Calculated properties

| crystal | space group | system | theory | remark | result |
|---|---|---|---|---|---|
| monoclinic PdGeSe3 | C2/m | aluminum substitutional on germanium (Al_Ge), 1 out of 6 | r²SCAN+rVV10 | - | lattice constant a 14.62 Å; lattice constant b 3.646 Å; c 9.360 Å; ⟨d⟩ from the doped site to its 4 NNs 2.389 Å; change in cell volume per atom -1.538 % |
| monoclinic Hf2WTiO8 | Pm | nitrogen substitutional on oxygen (N_O) (site 6 of 8), 1 out of 16 | r2SCAN | doubtful | density of states within about 0.4 eV of the Fermi energy 0.189 states/eV per atom; spin polarization P close to the Fermi level 59.44 %; cell spin magnetic moment 1 Bohr magnetons |
| tetragonal La2Sc2Bi2P | I4/mmm | - | r2SCAN | - | lattice constant a 4.894 Å; c 16.86 Å |
| SrLaAgSTe2 | Cmcm | (010) surface, 7.2 Å film | HSE06 | - | VBM depth below vacuum 4.60 eV |